Calculated properties

According to PBEsol+DMFT at 600 K with no U on the anions, rhombohedral CrMn2SbO6 (#146) (double counting: following, bands: pbesol, kelvin: 600, wavelength: 633) has an E_g (paramagnetic, DMFT optics) of 1.5 eV, a reflectivity at 633 nm (DMFT) of 16 %, a DMFT absorption coefficient at 633 nm of 0.7 per μm, a threshold energy hν for an absorption coefficient of 5 per μm (insulator, DMFT) of 2.5 eV and a solar absorptance α_s of the 200 nm insulating film (DMFT) of 22 %.
At the r2SCAN+DMFT at 600 K with no U on the anions level, cubic VIn3O6 (#206) (double counting: following, bands: r2scan, kelvin: 600, wavelength: 633) (remark: as a metal, which may be false) shows an E_g (paramagnetic, DMFT optics) of 0.0 eV, a reflectivity at 633 nm (DMFT) of 16 %, a DMFT absorption coefficient at 633 nm of 2.4 per μm, a DMFT optical spectral weight below 0.5 eV relative to band theory of 3 %, a DMFT solar absorptance of a flat metal surface of 84 % and a visible light transmittance of a 10 nm metal film (DMFT) of 88 %.